[r²SCAN+U+rVV10] TiO(SO3) (P2_1/c, #14): formation energy = -2.17 eV/atom
[r²SCAN+rVV10] SbTe3 (C2/m, #12): formation energy = -0.06 eV/atom
[r²SCAN+rVV10] ZrWMoO7 (P2_1, #4): formation energy = -2.69 eV/atom
[DFT-r2SCAN] VZnC (P-3): formation energy = -0.32 eV/atom